Calculated properties

compound, space group, theory, remark, result
ZrPd2Cu, I4/mmm, linear response in r2SCAN, -, r2SCAN electron-phonon coupling constant λ including any spin-orbit correction 0.19
CuInGeS4, "I-4, #82", r²SCAN, -, modulus of rigidity 23 GPa; Young's modulus of elasticity 58 GPa
MgZn2-type ThMn2, -, r²SCAN, -, modulus of rigidity 49 GPa; Young's modulus of elasticity 116 GPa
Mg2Pd6P, "Immm, #71", "r2SCAN, for the best-conducting or the mean polarisation", above a zero of ε1 at 6.12 eV that is too damped to count, ħω_p of the lowest plasmon (most conductive polarisation or polarisation average) 16.52 eV